Formula & System & Theory & Remark & ε(+1/0) relative to the valence band maximum of bixbyite In$_{2}$O$_{3}$ [eV] \\
\hline
O vacancy near the a-Al$_{2}$O$_{3}$/c-In$_{2}$O$_{3}$(001) (bixbyite) interface & z = 4.0 Å into a-Al$_{2}$O$_{3}$ (z = 0 at interface 1), bonding neighbors: 3 Al & HISS & one site in one model; one charge is only metastable; the same calculation in HSE06 missed its lab check & 3.74 \\